First-principles data

| Crystal | Case | Theory | Remark | Result |
|---|---|---|---|---|
| Si(100)-(2×1) slab fully H-capped at the dimers, one H per dimer atom | etch step (*Ge)2(*SiH)SiF + HF(g) → (*Ge)2SiF2 + *SiH2 (HF breaking the Si-Si dimer bond; Ge in place of two of the site's Si neighbours), in-plane supercell area: 1.18 nm2 | RPBE//r2SCAN+rVV10 | r2SCAN+rVV10 missed its lab check on barriers | E_a from the adsorbed state 1.50 eV; transition-state energy vs. reactants at infinite separation 1.43 eV; energy barrier for the back reaction 2.40 eV |
| amorphous SiO2 with 4.1 Si-CH3 per nm² | reaction HfCp(NMe2)3 → Hf(C5H5)(NMe2)2* + NMe2* (opening one of the surface's Si-O bonds; HfCp(NMe2)3 = (cyclopentadienyl)tris(dimethylamido)hafnium), 1.45 nm² cell | rev-vdW-DF2//r2SCAN+rVV10 | r2SCAN+rVV10 missed its lab check on barriers; an unconfirmed saddle; may include the release of crowding strain; one patch of a glass that a learned potential made; the slab may have a lower form | activation barrier relative to the adsorbed state 1.15 eV; E_TS − E(separated reactants) 0.45 eV |
| H-passivated Si(001)-(2×1) | reaction Ge (second layer) + Si (top layer) → Ge (top layer) + Si (second layer) (direct exchange between the top two layers; the two bonded atoms swap places directly, with no adatom or vacancy to help), 2.36 nm² simulation cell | RPBE//r2SCAN+rVV10 | not checked against measurements; a bare dimer is flat rather than buckled in some state; a higher saddle may lie on the way | activation energy barrier (E_a) 3.43 eV; activation energy for the back reaction 3.34 eV |
| a-Si3N4 with 4.3 NH2/nm² and 4.3 NH/nm² | reaction NH2* + Hacac → acac* + NH3 (Hacac = acetylacetone (enol)), 1.16 nm² periodic slab model | rev-vdW-DF2//r2SCAN+rVV10 | r2SCAN+rVV10 missed its lab check on barriers; a higher saddle may lie on the way; its edge-sharing tetrahedra may be unusually reactive; one patch of a glass that a learned potential made; the slab has a lower form | activation barrier relative to the adsorbed state 0.82 eV; E_TS − E(separated reactants) 0.15 eV |